DFT results

Calculations on B in an interstitial site at the commensurate RuAl(110)/TiN(111) interface with Ti termination on the TiN side (one solute atom per 1.64 nm², matched at 13:21 surface cells, rotated by 11.3°, TiN strained by 1.7% and -1.2%) with r2SCAN (remark: not checked against measurements; an idealized interface, with no sites tried inside the TiN; the conductor would break within itself first) yield a surface segregation energy of an interstitial solute from bulk RuAl onto the RuAl fracture surface (< 0 when bound) of -1.12 eV.
With r2SCAN, we obtain for interstitial C at the coincidence interface of RuAl(110) with Ta-terminated WC-type TaN(0001) (one solute atom per 1.51 nm², matched at 6:10 surface cells, rotated by 24.7°, TaN strained by 1.6% and -0.5%) (remark: not checked against measurements; an idealized interface, with no sites tried inside the TaN; a lower, rearranged form isn't counted; the host has moments that may be an artifact; the conductor would break within itself first) a surface segregation energy of an interstitial solute from bulk RuAl onto the RuAl fracture surface (< 0 when bound) of -1.04 eV.